DFT results

Rh (Fm3̄m), suspended (110)-oriented film, 1.21 nm in thickness,, 9-atomic-layer slab, ordered H adsorption on the top side at a coverage of 9.8 × 10¹⁴ atoms/cm² / PBEsol on rescaled r²SCAN geometries (remark: functionals differ widely on its moments) / density of states at the Fermi energy per conductor atom: 1.35 states/(eV atom)
CoAl (Pm-3m), antisite disorder, long-range order parameter 0.91, where 1 is ordered and 0 random, begun with parallel moments / r²SCAN on PBEsol geometries (remark: from only two cells; a cell was relaxed with other moments than it ended with; this functional tends to overestimate metals' moments) / DOS at EF: 0.34 states/(eV atom) / ΔE per atom with respect to the ideal crystal: 0.070 eV per atom